First-principles data

PuNBr (space group No. 129) was studied in r2SCAN+rVV10, where its N_v at 300 K equals 1.8e+20 per cm³, its valence-band separation E_v1 − E_v2 within the VBM spin channel equals 0.00 eV and its energy distance to the opposite-spin VBM equals 1.33 eV.